ordered In0.75Ga0.25P0.75As0.25 (#38), (001) biaxial strain, ε = +3%
functional: PBEsol
volume: 25.3 Å³ per atom